Task: estimate the HISS result for O-vacancy defect near the interface of an amorphous SiO2 film on amorphous InGaZnO4 (model #2) (d_int = 0.5 Å (in a-InGaZnO4, from interface #2)) (remark: one site in one model; one charge is only metastable; the glass itself may hold the carrier; the defect moves or rebonds away from this site; a lower structure may be missing; the same calculation in HSE06 missed its lab check).
Answer: (+2/0) charge transition level above the a-InGaZnO4 VBM 3.68 eV